[r²SCAN+D4] NaAuO2 in Cmcm: ΔE_f = -0.86 eV atom⁻¹
[LDA+U] FeCuO3 in R-3, (0001) surface, film thickness 9.1 Å (remark: not the ground state): magnetization M = 0.60 μB per atom
[HLE16] RbLiRhF6 in P312, (11-20) surface, 10.5 Å film: magnetization M = 0.11 μB per atom
[HSE06] RuCoGaGe in F-43m, (110) surface, film thickness 10.4 Å: vacuum work function = 4.88 eV
[r2SCAN] Sc3ZrSb2 in P-4m2: electronic density of states near the Fermi level (within about 0.4 eV) = 0.785 states/eV per atom
[r2SCAN] BiScTe3 in R3m, 2D sheet, 1L (remark: doubtful: it includes the strain energy of another functional's geometry): ΔE_f = -0.38 eV atom⁻¹
[HSE06] HfWSi2C4 in P3m1, Ga atom occupying a Si lattice site (GaSi) (site 1 of 2), substitution level 1/8: electronic density of states near the Fermi level (within about 0.4 eV) = 0.256 states/eV per atom
[HSE06] PbO2 in I4/m, (110) surface, 15.9 Å film: VBM depth below vacuum = 8.60 eV
[r2SCAN] TaW4Mo in P2_1/m, neutral vacant W site (VW) (next to 3 Mo and 5 W), relative to the pure elements, supercell of 24 atoms: defect formation energy = 4.73 eV
[r2SCAN] aluminum orthoniobate in I4_1md, (100) surface, film thickness 9.7 Å: E_vac − E_CBM = 5.36 eV
[HSE06] Sc6PAs5 in C2/m (remark: doubtful: it includes the strain energy of another functional's geometry): ΔE_f = -1.62 eV atom⁻¹
[r2SCAN] LaSeO3F in P2_1/m, (010) surface, film thickness 14.7 Å (remark: doubtful: the cells may differ in a second way, such as a distortion that only some of them made, so their differences needn't come from the stated change): E_vac − E_CBM = 2.25 eV